AgMoP2Se6 in C2 by rev-vdW-DF2 → average distance from the Mo site to its 6 nearest neighbors 2.625 Å
MoPtS4 in C2/m by r2SCAN+rVV10 → average distance from the Mo site to its 6 nearest neighbors 2.418 Å
TaMo5N6 in Cm by PBE → average distance from the Mo site to its 6 nearest neighbors 2.197 Å
HfMoSe2Te2 in P2/m by rVV10 → average distance from the Mo site to its 6 nearest neighbors 2.751 Å